Calculated properties

Within DFT-PBEsol, hexagonal VC (vanadium carbide) (space group P63/mmc) is found to have a formation energy of -0.24 eV/atom. When VC (Fm-3m) is measured, the formation enthalpy is -102.6 kJ/mol (298 K).
NaLiPbGeBr3Cl3 (space group R3) (1 + 1 superlattice) was studied in PBEsol+D3 (remark: doubtful: it includes the strain energy of another functional's geometry), where its formation energy equals -1.41 eV/atom.
Within r2SCAN+D4, tetragonal AlAs (aluminum arsenide) (space group P42/mnm) is found to have a median energy of the optical transitions of 4.907 eV.
Within DFT (LDA), a sheet of MnSeTe (two layers, parallel, Se over Te) is found to have a magnetic moment of 0.93 μB/atom.
tetragonal Fe3Pd4Ni (space group I4/mmm) was studied in EAM (force field), where its shear modulus (Hill average) equals 51.95 GPa, its Young's modulus (Hill average) equals 141.6 GPa, its elastic constant C11 equals 217.8 GPa, its elastic constant C12 equals 146.9 GPa, its elastic constant C13 equals 156.7 GPa and its elastic constant C33 equals 193.5 GPa.
hexagonal PdPtNi6 (space group P-6m2) (superlattice with 1/1 periodicity) was studied in DFT-r2SCAN, where its magnetic moment equals 0.69 μB/atom.
Within DFT-r2SCAN, tetragonal Nb2CoIrSi2 (space group P-4m2) (superlattice with 2/2 periodicity) is found to have a shear modulus (Hill average) of 101.6 GPa, a Young's modulus (Hill average) of 262.6 GPa, a Poisson's ratio (Hill average) of 0.293, a longitudinal speed of sound in a polycrystal of 6.373 km/s, a transverse speed of sound in a polycrystal of 3.449 km/s and an elastic Debye temperature of 454.9 K.
Within PBEsol+D3(BJ), an atomically thin sheet of GaAlSeS (bilayer, parallel stacking, Se over S) (remark: doubtful) is found to have an ionization potential of 5.02 eV.
CsSbS2 (space group R3m) was studied in PET-OMAD-S (machine-learned potential), where its bulk modulus equals 40 GPa.
Within DFT-r2SCAN, orthorhombic BaLiCuO2 (space group Imma) (superlattice with 1/1 periodicity) is found to have an electron effective mass of 0.51 m_e.
Within LAK, Ru (ruthenium) is found to have a density of states within about 0.4 eV of the Fermi level of 0.793 states/eV per atom.
triclinic Li3AgH4Se2S2 (space group P1) (superlattice with 1/1 periodicity) was studied in PET-OMat-S (machine-learned potential), where its volume equals 17.8 Å³/atom.